Calculated properties

compound & space group & system & functional & mean distance to the closest neighbouring atom [Å] & film thickness measured between the outermost atomic centers [Å] & separation of the closest pair of atoms [Å] \\
\hline
delta-WN & P-6m2 & (11-20) surface, 14.2 Å film & DFT (PBEsol) & 2.142 & 12.64 & 2.086 \\
TiNbGe4(1 1 0) surface & No. 22 & 8.7 Å film & DFT (PBE) & 2.608 & 7.889 & 2.554 \\
ordered Mg0.5Cd0.25Zn0.25O(11-20) surface & No. 156 & 8.4 Å film & DFT (PBE) & 1.977 & 7.384 & 1.874 \\
RhPb2 & I4/mcm & (101) surface, 11.0 Å film & DFT (PBEsol) & 2.780 & 9.415 & 2.674 \\